formula; symmetry; case; method; average strain perpendicular to the loading direction [%]
Sb₄Te₃; R3̄m, #166; uniaxially strained by -3% along [112̄0]; DFT-r2SCAN; 1.498
NiAs-type NbS; -; uniaxially strained by -2.25% along [112̄0]; DFT-r2SCAN; 0.754
HfZr4CN4; R3m; +1% uniaxial strain along [1-100]; DFT-r2SCAN; -0.257
TiZr₃S₄Se₄; P3m1, #156; uniaxially strained by +0.5% along [11̄00]; HSE06+D3; -0.091